Relaxed structures from a DFT study of Ti on Ga's site near the interface of amorphous Al2O3 on amorphous InGa3Zn2O8

They can include metastable forms and reference structures, such as a clean host or a free molecule. Learned potentials proposed many of the starting structures, and made any amorphous part.

A periodic cell (Al52Ga29In10O158TiZn20, charge +1), relaxed in r2SCAN:
270
Lattice="11 0 0 0 11 0 0 0 25.3497" pbc="T T T"
Ga 8.362 3.892 0.216
O 7.866 9.372 0.236
O 0.285 9.906 0.288
In 2.51 3.905 0.43
Zn 7.56 0.32 0.703
Zn 3.599 0.693 0.682
O 5.63 7.196 0.77
Ga 5.545 5.222 0.944
Ga 9.589 9.089 0.93
Ga 3.432 7.337 0.993
O 5.79 3.185 1.197
O 3.69 5.47 1.159
O 8.951 5.453 1.152
In 10.98 6.188 1.236
O 1.515 7.726 1.197
O 8.981 2.816 1.604
O 2.99 2.301 1.682
Zn 10.927 2.87 1.694
O 3.299 10.128 1.744
O 0.378 0.991 1.76
Zn 1.456 9.701 1.896
O 9.001 10.553 2.139
O 6.287 0.349 2.186
O 0.783 4.47 2.324
O 9.883 7.797 2.341
Ga 6.059 2.096 2.608
Zn 8.319 6.421 2.748
O 6.039 5.49 2.779
O 3.938 7.835 2.762
Ga 10.316 0.371 3.149
O 7.277 8.005 3.107
Zn 8.681 3.72 3.235
Ga 5.638 7.279 3.248
Ga 2.835 2.008 3.458
Ga 3.877 9.882 3.453
In 7.314 10.017 3.47
O 0.404 9.832 3.612
O 4.666 2.549 3.856
O 7.304 2.469 3.929
Zn 4.802 4.583 3.892
O 0.983 6.729 3.885
Ga 10.738 8.071 3.969
Ga 1.283 4.828 4.064
O 2.888 0.352 4.164
O 10.057 1.847 4.272
O 8.768 5.263 4.288
Zn 2.839 7.132 4.3
O 5.445 9.793 4.408
O 1.766 2.953 4.578
O 3.134 5.204 4.659
O 8.689 10.678 4.936
O 2.984 8.902 5.04
O 5.188 7.213 5.106
Zn 1.626 10.311 5.131
Ga 8.367 1.538 5.179
Ga 5.534 2.468 5.533
O 5.953 4.272 5.62
O 10.139 8.036 5.686
Zn 10.773 2.925 5.812
O 0.577 4.727 5.83
Ga 4.657 8.833 5.942
O 6.704 1.166 6.075
In 7.884 5.001 6.191
Zn 4.901 5.881 6.397
O 8.813 2.895 6.464
In 2.517 3.886 6.482
Zn 10.832 6.347 6.623
O 4.089 2.409 6.716
In 9.207 9.593 6.71
O 0.703 10.291 6.781
O 4.59 10.431 6.987
O 7.186 9.189 7.266
Ga 6.371 10.82 7.295
O 1.03 2.494 7.413
O 9.25 5.767 7.478
O 6.415 6.022 7.641
O 1.375 7.059 7.59
Zn 1.659 0.672 7.675
O 3.733 5.076 7.719
O 4.327 8.027 7.754
Ga 0.924 8.764 7.887
O 9.007 0.324 7.992
Ga 4.513 1.889 8.419
In 8.117 2.233 8.432
O 10.175 8.963 8.613
O 6.199 1.138 8.651
Zn 3.007 6.702 8.675
Ga 3.959 9.741 8.655
In 6.298 7.815 8.794
O 3.21 0.705 8.892
Ga 5.527 4.807 8.905
O 2.173 9.393 9.047
O 7.213 4.001 9.09
Ga 0.43 2.739 9.17
Zn 8.886 5.175 9.243
O 9.728 3.258 9.515
O 4.573 3.257 9.641
O 0.358 0.901 9.703
O 5.519 9.656 9.706
Ga 9.732 10.899 9.684
O 1.69 3.89 9.872
O 4.935 6.269 9.905
O 7.909 7.404 10.071
Ga 9.655 7.982 10.141
O 10.241 6.263 10.338
Zn 1.951 10.974 10.321
Zn 6.46 0.21 10.475
O 8.312 0.984 10.459
O 2.38 6.848 10.741
Ga 3.179 3.266 10.823
O 10.066 9.6 11.075
In 0.853 5.347 11.197
O 2.98 9.847 11.473
O 2.578 1.677 11.603
In 9.138 2.606 11.597
Ga 4.272 6.343 11.649
Zn 7.775 6.291 11.717
O 5.509 1.091 11.958
O 3.531 4.609 12.042
Ga 2.291 8.273 11.992
O 0.026 3.426 12.083
O 8.214 4.466 12.112
Zn 3.911 0.205 12.276
O 5.951 6.923 12.306
O 10.24 0.97 12.679
Ga 1.009 1.64 12.678
Ga 10.693 10.005 12.837
O 0.716 8.34 12.99
O 3.538 7.434 13.05
O 8.355 7.72 13.068
O 0.651 5.619 13.255
Ga 6.219 1.905 13.403
Ti 6.723 8.149 13.483
O 1.37 10.886 13.457
O 8.065 2.122 13.602
O 6.006 3.7 13.652
Zn 4.12 4.148 13.785
Al 7.838 4.121 13.811
O 6.479 9.973 13.763
Al 0.163 4.053 13.884
O 1.376 2.747 14.029
Al 0.67 7.051 14.229
O 9.661 10.096 14.371
Ga 9.359 0.98 14.615
O 9.519 4.056 14.578
O 7.449 5.601 14.788
Al 3.696 7.486 14.874
O 3.296 9.326 15.047
O 5.482 1.367 15.065
O 4.179 5.688 15.052
O 5.76 7.586 15.097
Al 1.883 10.442 15.095
O 2.041 6.785 15.258
O 10.291 7.263 15.259
Al 6.415 10.837 15.293
O 3.288 3.417 15.509
Al 5.848 5.77 15.663
Al 8.748 6.483 15.699
O 10.515 1.918 15.83
Al 1.491 2.486 15.799
O 0.807 4.281 15.802
Al 2.506 5.12 15.85
Al 9.9 8.98 15.758
O 8.001 0.367 15.899
O 2.283 0.911 15.966
O 8.247 8.23 16.044
O 0.594 9.624 16.047
Al 4.783 2.686 16.172
Al 9.829 3.58 16.374
O 5.828 4.104 16.5
O 5.697 9.795 16.486
Al 6.587 8.224 16.739
Al 4.018 9.384 16.695
O 8.138 2.857 16.939
O 9.007 5.187 16.915
O 4.016 7.655 16.939
O 6.701 6.381 17.186
Al 7.357 4.4 17.375
Al 8.006 1.198 17.482
O 4.346 1.9 17.644
O 2.607 5.289 17.592
O 2.876 10.182 17.645
O 1.6 2.561 17.727
Al 1.104 9.605 17.793
Al 2.712 0.997 17.913
Al 2.897 6.968 18.131
O 10.389 3.477 18.18
O 1.447 7.94 18.227
O 6.579 0.609 18.326
O 10.279 9.122 18.254
Al 1.259 4.332 18.375
O 9.415 0.824 18.483
Al 10.977 1.811 18.548
O 6.908 8.556 18.454
O 0.952 0.234 18.578
O 0.187 5.728 18.62
Al 7.314 6.851 18.933
Al 9.528 5.063 18.976
Al 10.808 7.448 18.989
O 7.584 4.763 19.088
O 9.053 6.859 19.091
Al 5.178 1.551 19.215
Al 6.436 10.069 19.399
Al 9.52 10.27 19.394
O 4.782 9.352 19.645
O 3.44 0.931 19.67
O 3.54 6.79 19.745
O 6.016 2.909 20.124
O 1.985 4.232 20.067
O 6.033 6.442 20.086
O 0.552 1.924 20.246
O 8.015 10.089 20.245
Al 1.061 0.171 20.489
Al 6.213 4.7 20.527
O 5.766 0.464 20.623
Al 4.974 7.831 20.628
O 2.157 9.742 20.596
O 9.857 4.693 20.693
O 0.241 7.5 20.709
Al 3.84 10.465 20.682
Al 3.022 5.503 20.816
O 10.497 10.389 20.818
Al 1.401 3.032 21.26
O 4.451 4.62 21.399
Al 6.633 1.812 21.481
Al 1.789 8.154 21.544
Al 0.118 5.824 21.558
O 6.317 8.581 21.612
O 1.881 6.253 21.921
O 3.663 8.188 21.878
Al 7.68 9.564 21.909
O 8.316 2.343 21.963
O 7.255 4.884 22.031
Al 8.93 4.197 22.147
O 1.1 0.43 22.285
O 2.783 2.453 22.26
O 0.516 3.994 22.401
O 3.992 10.917 22.491
Al 10.705 10.2 22.615
Al 4.212 3.412 22.674
O 9.175 9.061 22.733
O 5.698 2.467 22.846
O 9.86 6.027 22.796
O 7.177 0.103 22.853
O 0.897 8.846 23.049
Al 2.575 0.831 23.057
Al 6.648 5.777 23.447
Al 8.522 1.368 23.461
O 5.071 6.393 23.474
Al 4.285 7.917 23.48
Al 5.454 10.801 23.534
Al 9.321 7.477 23.56
O 10.024 0.488 23.891
O 9.32 3.742 23.932
Al 0.085 3.979 24.072
O 7.649 7.118 24.05
O 5.456 9.142 24.156
O 4.104 3.5 24.436
O 2.959 8.03 24.64
O 2.158 0.562 24.71
Al 5.756 2.597 24.766
O 6.7 4.583 24.823
Al 1.131 8.402 24.788
O 5.169 0.869 24.905
O 7.579 1.92 24.868
O 0.97 5.179 24.997
O 10.339 7.711 25.002
O 0.563 2.611 25.091
Al 6.65 8.199 25.081
Al 0.45 0.764 25.239

A periodic cell (Al52Ga29In10O158TiZn20, charge +1), relaxed in HSE06:
270
Lattice="11 0 0 0 11 0 0 0 25.3497" pbc="T T T"
Ga 8.352 3.941 0.216
O 7.847 9.37 0.21
O 0.257 9.901 0.266
In 2.517 3.903 0.4
Zn 7.509 0.31 0.697
Zn 3.564 0.687 0.666
O 5.583 7.199 0.673
Ga 5.526 5.247 0.946
Ga 9.564 9.089 0.914
Ga 3.431 7.341 0.975
O 3.67 5.471 1.113
O 8.929 5.497 1.135
O 5.776 3.195 1.193
In 10.961 6.194 1.224
O 1.5 7.718 1.164
O 8.966 2.864 1.591
Zn 10.918 2.885 1.647
O 0.324 0.996 1.722
O 2.953 2.31 1.669
O 3.266 10.124 1.738
Zn 1.423 9.693 1.873
O 8.959 10.544 2.136
O 6.266 0.37 2.201
O 0.72 4.49 2.338
O 9.859 7.805 2.313
Ga 6.031 2.116 2.617
O 5.971 5.534 2.78
Zn 8.284 6.427 2.752
O 3.918 7.821 2.75
Ga 10.271 0.394 3.116
O 7.229 8.012 3.093
Zn 8.672 3.69 3.264
Ga 5.597 7.306 3.335
Ga 3.838 9.892 3.448
Ga 2.815 2.036 3.455
In 7.271 10.018 3.468
O 0.358 9.852 3.578
O 7.263 2.475 3.946
O 4.639 2.571 3.859
Zn 4.759 4.607 3.912
O 0.924 6.744 3.892
Ga 10.689 8.098 3.947
O 2.867 0.374 4.136
Ga 1.239 4.834 4.071
O 9.992 1.839 4.276
O 8.686 5.256 4.294
Zn 2.779 7.149 4.284
O 5.403 9.749 4.385
O 1.742 2.968 4.576
O 3.081 5.224 4.67
O 2.937 8.925 5.01
O 8.594 10.689 4.955
Zn 1.582 10.351 5.093
Ga 8.294 1.536 5.203
O 5.125 7.218 5.162
Ga 5.47 2.484 5.559
O 5.893 4.29 5.633
O 10.021 8.054 5.628
Zn 10.712 2.908 5.843
O 0.507 4.713 5.818
Ga 4.586 8.848 5.958
O 6.629 1.185 6.12
In 7.807 4.986 6.188
O 8.753 2.872 6.495
In 2.436 3.902 6.508
Zn 4.803 5.88 6.456
Zn 10.731 6.362 6.554
O 4.039 2.472 6.742
In 9.099 9.596 6.701
O 0.593 10.334 6.698
O 4.518 10.434 6.981
O 7.088 9.198 7.244
O 0.97 2.499 7.449
Ga 6.281 10.833 7.359
O 9.166 5.767 7.457
O 1.292 7.093 7.471
Zn 1.544 0.637 7.73
O 6.311 6.018 7.694
O 3.601 5.117 7.765
O 4.212 8.037 7.793
Ga 0.85 8.792 7.769
O 8.885 0.281 8.091
Ga 4.441 1.942 8.446
In 8.044 2.213 8.473
O 10.111 8.883 8.476
O 6.119 1.172 8.696
Zn 2.817 6.718 8.686
Ga 3.86 9.778 8.661
In 6.18 7.847 8.781
O 3.153 0.747 8.88
O 2.042 9.517 8.918
Ga 5.483 4.843 8.985
O 7.15 3.987 9.089
Ga 0.39 2.742 9.216
Zn 8.836 5.08 9.193
O 9.669 3.217 9.537
O 5.465 9.71 9.63
O 0.274 0.895 9.727
O 4.499 3.315 9.661
Ga 9.618 10.964 9.792
O 1.592 3.967 9.89
Ga 9.509 7.941 9.916
O 4.966 6.301 10.047
O 7.764 7.46 10.048
Zn 1.932 0.036 10.349
O 10.011 6.244 10.387
Zn 6.309 0.238 10.547
O 8.229 1.017 10.574
O 2.079 6.904 10.638
Ga 3.089 3.371 10.835
O 9.854 9.499 10.996
In 0.69 5.409 11.22
O 2.986 9.797 11.344
O 2.479 1.762 11.527
In 9.158 2.607 11.675
Zn 7.897 6.317 11.658
Ga 4.494 6.358 11.808
Ga 2.23 8.266 11.899
O 5.392 0.938 12.131
O 10.951 3.57 12.103
O 8.166 4.475 12.134
O 3.613 4.665 12.06
Zn 3.679 0.166 12.516
O 6.143 7.002 12.511
O 10.311 1.049 12.811
Ga 1.087 1.547 12.791
Ga 9.979 9.179 12.837
O 3.532 7.45 12.983
O 8.658 7.839 12.987
O 0.69 8.351 13.037
O 0.627 5.678 13.32
Ga 6.213 1.886 13.426
O 1.985 0.069 13.513
O 8.055 2.12 13.616
O 6.003 3.682 13.72
Ti 6.975 8.081 13.745
Zn 4.097 4.108 13.797
Al 7.828 4.128 13.824
Al 0.143 4.084 13.874
O 6.652 9.828 13.883
O 1.375 2.81 14.034
Al 0.706 7.083 14.319
O 9.715 10.033 14.444
Ga 9.466 0.954 14.57
O 9.508 4.079 14.618
O 7.48 5.704 14.742
Al 3.748 7.496 14.827
O 4.202 5.691 15.032
O 5.544 1.327 15.114
O 3.407 9.295 15.104
Al 2.05 10.477 15.142
O 5.729 7.576 15.153
O 2.109 6.816 15.288
O 10.342 7.297 15.4
Al 6.499 10.817 15.358
O 3.325 3.421 15.527
Al 5.863 5.761 15.671
Al 8.795 6.465 15.746
O 10.557 1.929 15.849
Al 1.505 2.519 15.81
O 8.086 0.363 15.912
O 0.846 4.305 15.852
Al 2.544 5.133 15.868
O 8.178 8.2 15.913
O 2.325 0.963 16.043
Al 9.97 9.019 15.964
O 0.712 9.66 16.013
Al 4.826 2.674 16.172
Al 9.834 3.557 16.39
O 5.868 4.105 16.484
O 5.758 9.779 16.534
Al 6.574 8.18 16.784
Al 4.092 9.346 16.762
O 9.012 5.167 16.937
O 8.148 2.857 16.971
O 4.097 7.639 17.051
O 6.734 6.351 17.196
Al 7.367 4.394 17.404
Al 8.033 1.196 17.488
O 2.639 5.301 17.61
O 2.932 10.205 17.629
O 4.394 1.931 17.663
Al 1.195 9.634 17.743
O 1.621 2.577 17.76
Al 2.76 1.031 17.909
O 10.214 9.126 18.021
O 10.402 3.476 18.188
Al 2.907 6.974 18.16
O 1.451 7.971 18.223
O 6.614 0.592 18.334
Al 1.273 4.336 18.353
O 9.456 0.83 18.461
Al 0.01 1.813 18.531
O 6.947 8.517 18.477
O 0.965 0.214 18.563
O 0.199 5.73 18.571
Al 10.83 7.429 18.945
Al 9.552 5.058 18.963
Al 7.331 6.812 18.963
O 7.596 4.78 19.108
O 9.079 6.864 19.064
Al 5.22 1.532 19.214
Al 9.551 10.264 19.313
Al 6.457 10.029 19.436
O 4.774 9.349 19.595
O 3.47 0.93 19.658
O 3.522 6.793 19.779
O 6.045 2.894 20.13
O 1.956 4.253 20.074
O 6.023 6.424 20.094
O 0.565 1.903 20.234
O 8.071 10.122 20.207
Al 1.077 0.152 20.458
Al 6.204 4.683 20.546
O 5.784 0.445 20.621
Al 4.971 7.834 20.605
O 2.18 9.739 20.574
O 9.869 4.704 20.678
O 0.27 7.487 20.66
O 10.539 10.308 20.737
Al 3.856 10.458 20.663
Al 3.017 5.494 20.834
Al 1.382 3.033 21.247
O 4.438 4.581 21.387
Al 6.656 1.796 21.485
Al 0.127 5.827 21.542
Al 1.805 8.155 21.522
O 6.348 8.652 21.475
O 1.881 6.262 21.933
O 3.677 8.223 21.861
Al 7.705 9.602 21.867
O 8.328 2.356 21.965
O 7.256 4.878 22.032
Al 8.941 4.217 22.142
O 2.754 2.443 22.25
O 1.081 0.406 22.25
O 0.496 3.993 22.391
O 3.985 10.935 22.468
Al 10.706 10.182 22.569
Al 4.205 3.369 22.657
O 9.178 9.066 22.697
O 7.184 0.123 22.821
O 5.692 2.435 22.839
O 9.853 6.038 22.762
Al 2.549 0.815 23.03
O 0.891 8.833 23.02
Al 6.638 5.778 23.436
O 5.076 6.417 23.372
Al 8.524 1.384 23.46
Al 9.316 7.484 23.533
Al 4.275 7.928 23.466
Al 5.45 10.83 23.501
O 10.019 0.484 23.852
O 9.309 3.767 23.933
O 7.641 7.13 24.006
Al 0.075 3.97 24.063
O 5.47 9.155 24.083
O 4.098 3.48 24.412
O 2.953 8.041 24.624
O 2.134 0.549 24.681
Al 5.751 2.589 24.768
O 6.68 4.603 24.824
Al 1.115 8.4 24.767
O 5.16 0.859 24.901
O 7.566 1.912 24.86
O 0.955 5.152 25.006
O 10.328 7.713 24.973
Al 6.638 8.205 25.034
O 0.551 2.596 25.058
Al 0.425 0.755 25.209

A periodic cell (Al52Ga29In10O158TiZn20, net moment 1 μB), relaxed in HSE06:
270
Lattice="11 0 0 0 11 0 0 0 25.3497" pbc="T T T"
Ga 8.361 3.939 0.22
O 7.856 9.365 0.218
O 0.265 9.903 0.272
In 2.519 3.901 0.402
Zn 7.527 0.308 0.697
Zn 3.579 0.685 0.668
O 5.603 7.196 0.707
Ga 5.531 5.243 0.942
Ga 9.572 9.085 0.92
Ga 3.429 7.337 0.977
O 3.675 5.47 1.115
O 8.938 5.491 1.143
O 5.781 3.187 1.195
In 10.967 6.192 1.229
O 1.502 7.719 1.169
O 8.97 2.859 1.595
O 0.329 0.995 1.731
O 2.96 2.307 1.668
Zn 10.919 2.882 1.654
O 3.269 10.127 1.74
Zn 1.427 9.696 1.882
O 8.968 10.541 2.139
O 6.272 0.355 2.189
O 0.733 4.485 2.333
O 9.864 7.799 2.318
Ga 6.035 2.099 2.611
O 3.918 7.822 2.745
O 5.977 5.517 2.777
Zn 8.293 6.415 2.766
Ga 10.276 0.387 3.128
O 7.237 8.004 3.096
Zn 8.671 3.669 3.277
Ga 5.601 7.295 3.307
Ga 2.816 2.024 3.451
Ga 3.836 9.885 3.451
In 7.276 10.009 3.469
O 0.362 9.844 3.585
O 7.268 2.443 3.94
O 4.643 2.546 3.852
Zn 4.765 4.582 3.902
O 0.939 6.737 3.879
Ga 10.699 8.085 3.952
O 2.854 0.363 4.134
Ga 1.25 4.828 4.069
O 9.991 1.834 4.281
O 8.678 5.237 4.301
Zn 2.793 7.142 4.288
O 5.406 9.757 4.38
O 1.749 2.963 4.566
O 3.091 5.215 4.658
O 2.944 8.923 5.006
O 8.608 10.671 4.951
O 5.122 7.218 5.135
Zn 1.585 10.341 5.113
Ga 8.293 1.514 5.213
Ga 5.468 2.456 5.557
O 5.89 4.262 5.616
O 10.013 8.019 5.62
O 0.51 4.703 5.809
Zn 10.686 2.916 5.86
Ga 4.599 8.848 5.954
O 6.629 1.159 6.118
In 7.792 4.976 6.202
Zn 4.79 5.869 6.411
O 8.742 2.851 6.5
In 2.428 3.868 6.505
Zn 10.736 6.342 6.579
O 4.033 2.445 6.729
In 9.101 9.566 6.702
O 0.572 10.293 6.7
O 4.524 10.437 6.976
O 7.079 9.176 7.221
O 0.95 2.482 7.44
Ga 6.29 10.816 7.377
O 9.177 5.716 7.458
O 1.322 7.062 7.467
O 6.298 6.012 7.648
O 3.614 5.087 7.728
Zn 1.48 0.606 7.766
O 4.21 8.041 7.764
Ga 0.846 8.749 7.784
O 8.856 0.256 8.091
Ga 4.425 1.919 8.438
O 10.096 8.809 8.448
In 8.029 2.212 8.487
Ga 3.849 9.777 8.649
O 6.109 1.167 8.696
Zn 2.857 6.692 8.705
In 6.164 7.826 8.763
O 3.136 0.728 8.87
Ga 5.432 4.831 8.934
O 2.031 9.509 8.915
O 7.111 3.99 9.052
Ga 0.365 2.748 9.209
Zn 8.783 5.109 9.22
O 9.644 3.215 9.536
O 4.471 3.297 9.644
O 5.467 9.705 9.611
O 0.261 0.884 9.687
Ga 9.595 10.967 9.793
O 1.589 3.958 9.856
Ga 9.482 7.921 9.927
O 4.838 6.294 9.955
O 7.754 7.354 9.984
Zn 1.924 0.036 10.358
O 10.023 6.232 10.376
Zn 6.279 0.246 10.561
O 8.211 1.02 10.569
O 2.073 6.9 10.631
Ga 3.067 3.34 10.827
O 9.85 9.5 10.957
In 0.697 5.398 11.202
O 2.985 9.795 11.339
O 2.443 1.738 11.51
In 9.158 2.592 11.694
Zn 7.864 6.284 11.707
Ga 4.457 6.305 11.766
Ga 2.226 8.262 11.892
O 5.335 0.993 12.096
O 10.979 3.545 12.074
O 8.196 4.432 12.15
O 3.559 4.634 12.053
Zn 3.674 0.147 12.534
O 6.09 6.749 12.462
O 10.307 1.053 12.81
Ga 1.08 1.54 12.8
O 8.568 7.892 12.847
Ga 9.929 9.142 12.814
O 3.538 7.458 12.962
O 0.669 8.338 13.001
O 0.639 5.655 13.299
Ga 6.21 1.819 13.448
O 1.979 0.064 13.524
Ti 6.778 8.25 13.499
O 8.051 2.083 13.635
O 6.01 3.634 13.707
Al 0.142 4.066 13.842
Zn 4.141 4.119 13.787
Al 7.825 4.091 13.841
O 6.613 10.075 13.872
O 1.37 2.802 14.044
Al 0.711 7.07 14.281
O 9.72 10.031 14.416
Ga 9.455 0.948 14.582
O 9.531 4.025 14.601
O 7.506 5.62 14.802
Al 3.76 7.498 14.812
O 4.212 5.7 15.02
O 5.743 7.625 15.112
O 3.39 9.297 15.099
O 5.542 1.376 15.172
Al 2.034 10.478 15.159
O 2.109 6.813 15.262
O 10.33 7.298 15.318
Al 6.506 10.876 15.403
O 3.318 3.436 15.527
Al 5.883 5.808 15.634
Al 1.506 2.521 15.821
Al 8.774 6.511 15.754
O 10.569 1.918 15.877
O 0.844 4.304 15.88
Al 2.551 5.139 15.861
Al 9.968 9.014 15.918
O 8.116 0.376 15.955
O 0.692 9.669 16.042
O 2.325 0.964 16.055
O 8.292 8.241 16.104
Al 4.824 2.72 16.194
Al 9.868 3.581 16.382
O 5.855 4.149 16.501
O 5.755 9.808 16.555
Al 6.615 8.224 16.748
Al 4.092 9.346 16.745
O 9.054 5.198 16.939
O 8.166 2.892 16.967
O 4.095 7.641 17.037
O 6.759 6.389 17.174
Al 7.384 4.44 17.365
Al 8.064 1.237 17.503
O 2.642 5.31 17.607
O 2.94 10.203 17.639
O 4.387 1.962 17.682
O 1.631 2.583 17.773
Al 1.187 9.635 17.776
Al 2.764 1.034 17.917
O 10.279 9.139 18.132
O 10.418 3.493 18.198
Al 2.924 6.978 18.157
O 1.474 7.97 18.236
O 6.628 0.635 18.335
Al 1.27 4.351 18.344
O 9.462 0.849 18.505
Al 0.024 1.827 18.538
O 6.923 8.543 18.476
O 0.987 0.233 18.585
O 0.21 5.751 18.606
Al 7.337 6.846 18.939
Al 9.554 5.08 18.955
Al 10.834 7.458 18.964
O 7.597 4.799 19.086
O 9.082 6.882 19.085
Al 5.222 1.564 19.221
Al 6.464 10.073 19.391
Al 9.553 10.275 19.352
O 4.805 9.37 19.646
O 3.484 0.94 19.672
O 3.543 6.806 19.78
O 6.05 2.923 20.136
O 1.971 4.261 20.072
O 6.044 6.449 20.093
O 0.572 1.917 20.25
O 8.055 10.098 20.221
Al 1.077 0.169 20.477
Al 6.23 4.711 20.527
O 5.808 0.476 20.625
Al 4.992 7.846 20.627
O 2.182 9.752 20.593
O 9.867 4.714 20.678
O 0.268 7.512 20.683
Al 3.859 10.474 20.675
Al 3.026 5.507 20.826
O 10.529 10.349 20.779
Al 1.397 3.049 21.247
O 4.451 4.608 21.394
Al 6.66 1.829 21.482
Al 0.127 5.84 21.531
Al 1.81 8.161 21.532
O 6.337 8.609 21.59
O 1.882 6.263 21.927
O 3.676 8.215 21.877
Al 7.697 9.586 21.883
O 8.334 2.358 21.976
O 7.266 4.889 22.033
Al 8.953 4.229 22.146
O 1.095 0.417 22.272
O 2.769 2.458 22.256
O 0.498 3.996 22.393
O 3.998 10.942 22.478
Al 10.712 10.191 22.589
Al 4.217 3.393 22.659
O 9.182 9.068 22.711
O 7.192 0.11 22.844
O 5.704 2.457 22.845
O 9.862 6.044 22.765
Al 2.565 0.831 23.04
O 0.899 8.842 23.035
Al 6.646 5.78 23.44
O 5.079 6.412 23.425
Al 8.52 1.369 23.46
Al 9.322 7.486 23.539
Al 4.287 7.93 23.476
Al 5.461 10.82 23.511
O 10.023 0.486 23.868
O 9.316 3.782 23.94
O 7.652 7.123 24.026
Al 0.081 3.976 24.064
O 5.458 9.159 24.132
O 4.105 3.489 24.417
O 2.957 8.036 24.63
O 2.143 0.56 24.691
Al 5.76 2.594 24.767
O 6.689 4.598 24.827
Al 1.121 8.401 24.775
O 5.165 0.867 24.898
O 7.576 1.912 24.863
O 0.964 5.157 25.008
O 10.335 7.713 24.98
Al 6.643 8.2 25.05
O 0.554 2.601 25.065
Al 0.433 0.759 25.216
